Computed values

Task: estimate the r2SCAN meta-GGA result for Ba₆Pd₂Ag (P3̄1m).
Answer: net magnetic moment 0.00 μB/atom

Q: What does r2SCAN+U give for Mo2(PO4)(P2O7) (C2)?
A: The largest atomic moment is 1.66 μB, the magnetisation is 0.00 T and the lead of parallel spins over the best other order is -11 meV per magnetic atom.

Q: What does r2SCAN meta-GGA give for TiIrPt2 (P4/mmm)?
A: The net magnetic moment is 0.00 μB/atom.

Q: What does r2SCAN+rVV10 give for Nb₂CAs MAX phase (P6₃/mmc)?
A: The volume is 14.3 Å³/atom.

Q: What does the study of adsorption in BEEF-vdW (on RPBE's structures) give for MoZn₇ (111) (Fm3̄m) (slab: large)?
A: The spread of the adsorption energy of NH3 over BEEF-vdW's ensemble is 0.20 eV.

Q: What does r2SCAN+rVV10 give for Sc₂TaB₆ (213̄1) (P6/mmm)?
A: The work function is 3.74 eV.

Task: estimate the r2SCAN+rVV10 result for palladium monotelluride (R3̄m).
Answer: shear modulus 17 GPa and Young's modulus 46 GPa

Q: What does r2SCAN meta-GGA give for CaNiSi₃ (Cmmm)?
A: The shear modulus is 75 GPa and the Young's modulus is 181 GPa.